Calculated properties

ruthenium monoboride (RuB) (space group Immm), (010) face, 12.3 Å film / DFT-HSE06 / calculated band gap 0.0 eV
MgCd4S3Se2 (space group Cm) / DFT-PBEsol / calculated band gap 0.9 eV
HfFeNiSi2 (space group I-4m2), (100) face, 3.7 Å film / DFT-PBEsol / calculated band gap 0.0 eV
Nb2Co3Sn, (10-10) film, about 9 Å thick (on the ordered crystal's own axes), with Rh for the outermost Co / HSE03+SOC / calculated band gap 0.0 eV
NbCu2Zn3 (space group P4/mmm), (110) face, 6.0 Å film / DFT-PBEsol / calculated band gap 0.0 eV
Sr4Ag (space group Fdd2), (010) surface, 7.5 Å film / DFT-HSE06 / calculated band gap 0.0 eV
MgRuO4 (space group P2/c), (001) face, 10.1 Å film / DFT-HSE06 (remark: doubtful) / calculated band gap 0.6 eV
ScTi3 (space group Pmmn) / HISS / calculated band gap 0.0 eV